First-principles data

According to GGA-PBEsol, L10 NiPd [#123] has a phonon-limited resistivity at 300 K along the best direction of 2.82 μΩ cm, a mean spin polarisation of a current that phonons alone scatter of 71 %, a size of the mean spin polarisation of a current that phonons alone scatter of 71 % and a largest spin polarisation along any direction of a current that phonons alone scatter of 71 %.
At the GGA-PBEsol level, hexagonal Zr$_{2}$TiB$_{6}$ [#191] shows a phonon-limited resistivity at 300 K along the best direction of 5.30 μΩ cm, a ratio of the highest to the lowest resistivity by direction of 1.48, a phonon-limited resistivity at 77 K by Ziman's formula of 0.24 μΩ cm, a rise of the phonon-limited resistivity with temperature at 300 K of 0.534 % per K, a Drude lifetime of the electrons at 300 K of 51.0 fs and a plasma energy in PBEsol of 4.02 eV.
At the r²SCAN level, tetragonal YCu$_{2}$Si$_{2}$ [#139] (spin-orbit: if heavy) shows a phonon-limited resistivity at 300 K along the best direction of 9.56 μΩ cm, a ratio of the highest to the lowest resistivity by direction of 1.05, a phonon-limited resistivity at 77 K by Ziman's formula in r2SCAN, with any correction for spin-orbit coupling of 1.24 μΩ cm, a rise of the phonon-limited resistivity with temperature at 300 K in r2SCAN, with any correction for spin-orbit coupling of 0.389 % per K, a Drude lifetime of the electrons at 300 K in r2SCAN, with any correction for spin-orbit coupling of 19.1 fs and a plasma energy in r2SCAN, with any correction for spin-orbit coupling of 5.10 eV.
At the r²SCAN level, Tb2MgNi6Al9 [P6/mmm] shows a phonon-limited resistivity at 300 K along the best direction of 8.88 μΩ cm, a ratio of the highest to the lowest resistivity by direction of 4.14, a phonon-limited resistivity at 77 K by Ziman's formula in r2SCAN of 2.18 μΩ cm, a rise of the phonon-limited resistivity with temperature at 300 K in r2SCAN of 0.386 % per K, a Drude lifetime of the electrons at 300 K in r2SCAN of 18.6 fs and a plasma energy in r2SCAN of 3.83 eV.
According to r²SCAN, tetragonal Pd$_{5}$TlTe$_{2}$ [#139] has a phonon-limited resistivity at 300 K along the best direction of 34.25 μΩ cm, a ratio of the highest to the lowest resistivity by direction of 3.89, a phonon-limited resistivity at 77 K by Ziman's formula in r2SCAN of 9.25 μΩ cm, a rise of the phonon-limited resistivity with temperature at 300 K in r2SCAN of 0.346 % per K, a Drude lifetime of the electrons at 300 K in r2SCAN of 11.7 fs and a plasma energy in r2SCAN of 3.03 eV.
According to r²SCAN, orthorhombic ZrGeSi [#63] (spin-orbit: if heavy) has a phonon-limited resistivity at 300 K along the best direction of 15.16 μΩ cm, a ratio of the highest to the lowest resistivity by direction of 3.75, a phonon-limited resistivity at 77 K by Ziman's formula in r2SCAN, with any correction for spin-orbit coupling of 2.36 μΩ cm, a rise of the phonon-limited resistivity with temperature at 300 K in r2SCAN, with any correction for spin-orbit coupling of 0.386 % per K, a Drude lifetime of the electrons at 300 K in r2SCAN, with any correction for spin-orbit coupling of 21.5 fs and a plasma energy in r2SCAN, with any correction for spin-orbit coupling of 3.30 eV.
According to r²SCAN, rhombohedral BaLa$_{2}$Si$_{2}$S$_{2}$ [#166] (spin-orbit: if heavy) has a phonon-limited resistivity at 300 K along the best direction of 26.27 μΩ cm, a ratio of the highest to the lowest resistivity by direction of 52.33, a phonon-limited resistivity at 77 K by Ziman's formula in r2SCAN, with any correction for spin-orbit coupling of 4.54 μΩ cm, a rise of the phonon-limited resistivity with temperature at 300 K in r2SCAN, with any correction for spin-orbit coupling of 0.391 % per K, a Drude lifetime of the electrons at 300 K in r2SCAN, with any correction for spin-orbit coupling of 8.9 fs and a plasma energy in r2SCAN, with any correction for spin-orbit coupling of 3.75 eV.
According to r²SCAN, orthorhombic ScNiZn [#63] has a phonon-limited resistivity at 300 K along the best direction of 11.61 μΩ cm, a ratio of the highest to the lowest resistivity by direction of 2.01, a phonon-limited resistivity at 77 K by Ziman's formula in r2SCAN of 2.45 μΩ cm, a rise of the phonon-limited resistivity with temperature at 300 K in r2SCAN of 0.367 % per K, a Drude lifetime of the electrons at 300 K in r2SCAN of 12.4 fs and a plasma energy in r2SCAN of 4.79 eV.
According to GGA-PBEsol, cubic Li$_{3}$Mn$_{4}$CoNi$_{4}$Ge$_{4}$ [#215] has a phonon-limited resistivity at 300 K along the best direction of 22.07 μΩ cm, a mean spin polarisation of a current that phonons alone scatter of 93 %, a size of the mean spin polarisation of a current that phonons alone scatter of 93 % and a largest spin polarisation along any direction of a current that phonons alone scatter of 93 %.
According to r²SCAN, tetragonal ScNiC$_{2}$ [#129] has a phonon-limited resistivity at 300 K along the best direction of 32.43 μΩ cm, a ratio of the highest to the lowest resistivity by direction of 1.02, a phonon-limited resistivity at 77 K by Ziman's formula in r2SCAN of 2.67 μΩ cm, a rise of the phonon-limited resistivity with temperature at 300 K in r2SCAN of 0.445 % per K, a Drude lifetime of the electrons at 300 K in r2SCAN of 9.8 fs and a plasma energy in r2SCAN of 3.90 eV.
According to r²SCAN, orthorhombic YSc$_{4}$O [#63] has a phonon-limited resistivity at 300 K along the best direction of 74.09 μΩ cm.
According to GGA-PBEsol, trigonal Ti$_{3}$C$_{2}$Cl [#164] has a phonon-limited resistivity at 300 K along the best direction of 30.70 μΩ cm, a ratio of the highest to the lowest resistivity by direction of 1.19, a phonon-limited resistivity at 77 K by Ziman's formula of 3.13 μΩ cm, a rise of the phonon-limited resistivity with temperature at 300 K of 0.425 % per K, a Drude lifetime of the electrons at 300 K of 12.1 fs and a plasma energy in PBEsol of 3.53 eV.
At the GGA-PBEsol level, MgHf2N3 [C2/m] shows a phonon-limited resistivity at 300 K along the best direction of 19.73 μΩ cm, a ratio of the highest to the lowest resistivity by direction of 1.11, a phonon-limited resistivity at 77 K by Ziman's formula of 2.10 μΩ cm, a rise of the phonon-limited resistivity with temperature at 300 K of 0.450 % per K, a Drude lifetime of the electrons at 300 K of 8.6 fs and a plasma energy in PBEsol of 5.23 eV.
At the GGA-PBEsol level, Co5Pt4 [Fm-3m] shows a phonon-limited resistivity at 300 K along the best direction of 12.42 μΩ cm, a mean spin polarisation of a current that phonons alone scatter of 91 %, a size of the mean spin polarisation of a current that phonons alone scatter of 91 % and a largest spin polarisation along any direction of a current that phonons alone scatter of 91 %.
At the r²SCAN level, YCu4Si3 [P4/mmm] (spin-orbit: if heavy) shows a phonon-limited resistivity at 300 K along the best direction of 8.17 μΩ cm, a ratio of the highest to the lowest resistivity by direction of 1.37, a phonon-limited resistivity at 77 K by Ziman's formula in r2SCAN, with any correction for spin-orbit coupling of 1.22 μΩ cm, a rise of the phonon-limited resistivity with temperature at 300 K in r2SCAN, with any correction for spin-orbit coupling of 0.383 % per K, a Drude lifetime of the electrons at 300 K in r2SCAN, with any correction for spin-orbit coupling of 15.0 fs and a plasma energy in r2SCAN, with any correction for spin-orbit coupling of 6.03 eV.
At the r²SCAN level, Mg8CuAg2In3 [P4/mmm] (spin-orbit: if heavy) shows a phonon-limited resistivity at 300 K along the best direction of 6.45 μΩ cm, a ratio of the highest to the lowest resistivity by direction of 2.28, a phonon-limited resistivity at 77 K by Ziman's formula in r2SCAN, with any correction for spin-orbit coupling of 1.49 μΩ cm, a rise of the phonon-limited resistivity with temperature at 300 K in r2SCAN, with any correction for spin-orbit coupling of 0.353 % per K, a Drude lifetime of the electrons at 300 K in r2SCAN, with any correction for spin-orbit coupling of 11.8 fs and a plasma energy in r2SCAN, with any correction for spin-orbit coupling of 7.23 eV.
At the r²SCAN level, tetragonal Pt$_{5}$InAs [#123] shows a phonon-limited resistivity at 300 K along the best direction of 11.67 μΩ cm, a ratio of the highest to the lowest resistivity by direction of 1.56, a phonon-limited resistivity at 77 K by Ziman's formula in r2SCAN of 3.08 μΩ cm, a rise of the phonon-limited resistivity with temperature at 300 K in r2SCAN of 0.347 % per K, a Drude lifetime of the electrons at 300 K in r2SCAN of 35.4 fs and a plasma energy in r2SCAN of 3.00 eV.
At the GGA-PBEsol level, orthorhombic K$_{2}$Pt$_{2}$Ge [#71] shows a phonon-limited resistivity at 300 K along the best direction of 13.27 μΩ cm, a ratio of the highest to the lowest resistivity by direction of 26.10, a phonon-limited resistivity at 77 K by Ziman's formula of 5.46 μΩ cm, a rise of the phonon-limited resistivity with temperature at 300 K of 0.343 % per K, a Drude lifetime of the electrons at 300 K of 7.7 fs and a plasma energy in PBEsol of 5.02 eV.
At the GGA-PBEsol level, orthorhombic Y$_{3}$SiSe$_{2}$ [#71] shows a phonon-limited resistivity at 300 K along the best direction of 16.92 μΩ cm, a ratio of the highest to the lowest resistivity by direction of 1.26, a phonon-limited resistivity at 77 K by Ziman's formula of 2.76 μΩ cm, a rise of the phonon-limited resistivity with temperature at 300 K of 0.371 % per K, a Drude lifetime of the electrons at 300 K of 15.5 fs and a plasma energy in PBEsol of 4.03 eV.
According to GGA-PBEsol, hexagonal TcAl$_{2}$ [#180] has a phonon-limited resistivity at 300 K along the best direction of 37.73 μΩ cm, a ratio of the highest to the lowest resistivity by direction of 1.59, a phonon-limited resistivity at 77 K by Ziman's formula of 6.21 μΩ cm, a rise of the phonon-limited resistivity with temperature at 300 K of 0.387 % per K, a Drude lifetime of the electrons at 300 K of 12.6 fs and a plasma energy in PBEsol of 2.79 eV.
According to GGA-PBEsol, CrB-type ScSi [Cmcm] has a phonon-limited resistivity at 300 K along the best direction of 8.48 μΩ cm, a ratio of the highest to the lowest resistivity by direction of 5.24, a phonon-limited resistivity at 77 K by Ziman's formula of 1.40 μΩ cm, a rise of the phonon-limited resistivity with temperature at 300 K of 0.411 % per K, a Drude lifetime of the electrons at 300 K of 18.4 fs and a plasma energy in PBEsol of 3.94 eV.
According to r²SCAN, D1a WNi$_{4}$ has a phonon-limited resistivity at 300 K along the best direction of 18.78 μΩ cm, a ratio of the highest to the lowest resistivity by direction of 1.76, a phonon-limited resistivity at 77 K by Ziman's formula in r2SCAN of 3.06 μΩ cm, a rise of the phonon-limited resistivity with temperature at 300 K in r2SCAN of 0.380 % per K, a Drude lifetime of the electrons at 300 K in r2SCAN of 17.0 fs and a plasma energy in r2SCAN of 3.31 eV.
At the r²SCAN level, trigonal Mg$_{3}$InB$_{2}$ [#156] (spin-orbit: if heavy) shows a phonon-limited resistivity at 300 K along the best direction of 8.01 μΩ cm, a ratio of the highest to the lowest resistivity by direction of 2.17, a phonon-limited resistivity at 77 K by Ziman's formula in r2SCAN, with any correction for spin-orbit coupling of 1.64 μΩ cm, a rise of the phonon-limited resistivity with temperature at 300 K in r2SCAN, with any correction for spin-orbit coupling of 0.387 % per K, a Drude lifetime of the electrons at 300 K in r2SCAN, with any correction for spin-orbit coupling of 12.7 fs and a plasma energy in r2SCAN, with any correction for spin-orbit coupling of 6.29 eV.
At the r²SCAN level, rhombohedral LiY$_{2}$MgZrN$_{4}$ [#160] (spin-orbit: if heavy) shows a phonon-limited resistivity at 300 K along the best direction of 34.10 μΩ cm, a ratio of the highest to the lowest resistivity by direction of 42.18, a phonon-limited resistivity at 77 K by Ziman's formula in r2SCAN, with any correction for spin-orbit coupling of 4.11 μΩ cm, a rise of the phonon-limited resistivity with temperature at 300 K in r2SCAN, with any correction for spin-orbit coupling of 0.437 % per K, a Drude lifetime of the electrons at 300 K in r2SCAN, with any correction for spin-orbit coupling of 8.3 fs and a plasma energy in r2SCAN, with any correction for spin-orbit coupling of 3.41 eV.
At the r²SCAN level, hexagonal Sc$_{2}$Ti$_{3}$B$_{10}$ [#191] (spin-orbit: if heavy) shows a phonon-limited resistivity at 300 K along the best direction of 8.63 μΩ cm, a phonon-limited resistivity at 77 K by Ziman's formula in r2SCAN, with any correction for spin-orbit coupling of 0.21 μΩ cm, a rise of the phonon-limited resistivity with temperature at 300 K in r2SCAN, with any correction for spin-orbit coupling of 0.560 % per K, a Drude lifetime of the electrons at 300 K in r2SCAN, with any correction for spin-orbit coupling of 25.2 fs, a plasma energy in r2SCAN, with any correction for spin-orbit coupling of 4.53 eV and a resistivity at 300 K of a square wire 8 nm wide in r2SCAN, with any correction for spin-orbit coupling of 21.0 μΩ cm.
At the GGA-PBEsol level, NiAs-type CrTe shows a phonon-limited resistivity at 300 K along the best direction of 23.60 μΩ cm, a mean spin polarisation of a current that phonons alone scatter of 6 %, a size of the mean spin polarisation of a current that phonons alone scatter of 6 % and a largest spin polarisation along any direction of a current that phonons alone scatter of 12 %.
According to r²SCAN, tetragonal NiZnAl$_{4}$ [#125] (spin-orbit: if heavy) has a phonon-limited resistivity at 300 K along the best direction of 9.91 μΩ cm, a ratio of the highest to the lowest resistivity by direction of 1.02, a phonon-limited resistivity at 77 K by Ziman's formula in r2SCAN, with any correction for spin-orbit coupling of 1.29 μΩ cm, a rise of the phonon-limited resistivity with temperature at 300 K in r2SCAN, with any correction for spin-orbit coupling of 0.380 % per K, a Drude lifetime of the electrons at 300 K in r2SCAN, with any correction for spin-orbit coupling of 9.7 fs and a plasma energy in r2SCAN, with any correction for spin-orbit coupling of 7.11 eV.
At the r²SCAN level, orthorhombic VCrB$_{2}$ [#38] (spin-orbit: if heavy) shows a phonon-limited resistivity at 300 K along the best direction of 12.76 μΩ cm, a ratio of the highest to the lowest resistivity by direction of 1.71, a phonon-limited resistivity at 77 K by Ziman's formula in r2SCAN, with any correction for spin-orbit coupling of 0.66 μΩ cm, a rise of the phonon-limited resistivity with temperature at 300 K in r2SCAN, with any correction for spin-orbit coupling of 0.474 % per K, a Drude lifetime of the electrons at 300 K in r2SCAN, with any correction for spin-orbit coupling of 12.8 fs and a plasma energy in r2SCAN, with any correction for spin-orbit coupling of 4.99 eV.
According to GGA-PBEsol, tetragonal MnCo$_{2}$ [#139] has a phonon-limited resistivity at 300 K along the best direction of 16.25 μΩ cm, a mean spin polarisation of a current that phonons alone scatter of 46 %, a size of the mean spin polarisation of a current that phonons alone scatter of 46 % and a largest spin polarisation along any direction of a current that phonons alone scatter of 63 %.
At the r²SCAN level, hexagonal BaB$_{3}$C$_{12}$N$_{3}$H [#174] (spin-orbit: if heavy) shows a phonon-limited resistivity at 300 K along the best direction of 7.39 μΩ cm, a ratio of the highest to the lowest resistivity by direction of 638.41, a phonon-limited resistivity at 77 K by Ziman's formula in r2SCAN, with any correction for spin-orbit coupling of 1.32 μΩ cm, a rise of the phonon-limited resistivity with temperature at 300 K in r2SCAN, with any correction for spin-orbit coupling of 0.591 % per K, a Drude lifetime of the electrons at 300 K in r2SCAN, with any correction for spin-orbit coupling of 42.8 fs and a plasma energy in r2SCAN, with any correction for spin-orbit coupling of 3.21 eV.
At the r²SCAN level, rhombohedral Na$_{2}$Mg$_{2}$N [#166] (spin-orbit: if heavy) shows a phonon-limited resistivity at 300 K along the best direction of 5.98 μΩ cm, a ratio of the highest to the lowest resistivity by direction of 3.96, a phonon-limited resistivity at 77 K by Ziman's formula in r2SCAN, with any correction for spin-orbit coupling of 1.06 μΩ cm, a rise of the phonon-limited resistivity with temperature at 300 K in r2SCAN, with any correction for spin-orbit coupling of 0.390 % per K, a Drude lifetime of the electrons at 300 K in r2SCAN, with any correction for spin-orbit coupling of 23.7 fs and a plasma energy in r2SCAN, with any correction for spin-orbit coupling of 5.09 eV.
According to GGA-PBEsol, Pd2AgCd [I4/mmm] has a phonon-limited resistivity at 300 K along the best direction of 1.63 μΩ cm, a ratio of the highest to the lowest resistivity by direction of 1.52, a phonon-limited resistivity at 77 K by Ziman's formula of 0.39 μΩ cm, a rise of the phonon-limited resistivity with temperature at 300 K of 0.352 % per K, a Drude lifetime of the electrons at 300 K of 53.2 fs and a plasma energy in PBEsol of 6.60 eV.